Simulation summary

SnGeSi6O16 [C2, #5] / r2SCAN meta-GGA (remark: doubtful: it includes the strain energy of another functional's geometry) / energy of mixing from GeSi3O8 and SnSi3O8 in the C2 structure: 0.656 meV/atom